Simulation summary

Crystal	Space group	System	Functional	Remark	Activation energy for vacancy-mediated diffusion at equilibrium, referenced to the most stable site [eV]
W	Pm-3n	dissolved Li	RPBE on r2SCAN geometries	the same calculation in r2SCAN missed its lab check on differences between solutes	5.76
Zr	P6₃/mmc, No. 194	dissolved Ge	RPBE on r2SCAN geometries	the same calculation in r2SCAN missed its lab check on differences between solutes	2.83